First-principles data

1. Al3Sc in Pm-3m, randomly placed Ta atoms on Sc sites, 5.8 per 100 lattice sites, or 23% of the Sc sites: DFT-PBEsol atomic RMSD from ideal lattice sites 0.03 angstrom, max. principal strain vs. ideal crystal of equal volume, any cell, ±2 % points 0.1 %
2. W in No. 229, random substitution of tungsten by molybdenum, 6.0 per 100 lattice sites: DFT-PBEsol atomic RMSD from ideal lattice sites 0.00 angstrom, max. principal strain vs. ideal crystal of equal volume, any cell, ±2 % points 0.1 %
3. NiAl intermetallic in No. 221, random substitution of aluminum by sulfur, 11.8 per 100 lattice sites, or 24% of the Al sites: DFT-PBEsol (remark: the lattice partly rebuilt itself on relaxing; not fully relaxed) atomic RMSD from ideal lattice sites 0.43 angstrom, max. principal strain vs. ideal crystal of equal volume, any cell, ±2 % points 2.9 %
4. Nb3Al in Pm-3n, randomly placed Nb atoms on Al sites, 6.2 per 100 lattice sites, or 25% of the Al sites: DFT-PBEsol atomic RMSD from ideal lattice sites 0.04 angstrom, max. principal strain vs. ideal crystal of equal volume, any cell, ±2 % points 0.1 %
5. Mo in No. 229, random substitution of molybdenum by niobium, 12.0 per 100 lattice sites: DFT-PBEsol atomic RMSD from ideal lattice sites 0.03 angstrom, max. principal strain vs. ideal crystal of equal volume, any cell, ±2 % points 0.1 %
6. Zr3Al intermetallic in No. 221, randomly distributed Al vacancies, 5.8 per 100 lattice sites, or 23% of the Al sites: DFT-PBEsol atomic RMSD from ideal lattice sites 0.03 angstrom, max. principal strain vs. ideal crystal of equal volume, any cell, ±2 % points 0.5 %